Computed values

tetragonal Cs₂TeCl₄Br₂ (space group I4/mmm) was studied in DFT-HSE06, where its calculated E_gap equals 3.08 eV. Cd6TeSe5 (space group P1) was studied in HSE03 (remark: doubtful), where its calculated E_gap equals 0.63 eV. Within DFT-HSE06, orthorhombic Mo₂RhNi(110) (space group Pmmm) (8.8-Å-thick slab) is found to have a calculated E_gap of 0.00 eV. Within GW (G0W0@HSE06), tetragonal Cs₂Ba₂AsSb (space group P4mm) is found to have a calculated E_gap of 1.61 eV. Ca2Sn2SeS3 (space group I4/mmm) was studied in WC, where its calculated E_gap equals 0.00 eV. Within DFT-HSE06, trigonal Y₃Sb₂S(101̄0) (space group P3̄m1) (3.6-Å-thick slab) is found to have a calculated E_gap of 0.00 eV. Within TM, tetragonal YNbAsO(100) (space group P4/nmm) (3.9-Å-thick slab) is found to have a calculated E_gap of 0.00 eV. monoclinic Cs₂Al₂P₂S(010) (space group C2/m) (5.9-Å-thick slab) was studied in DFT-HSE06, where its calculated E_gap equals 2.10 eV.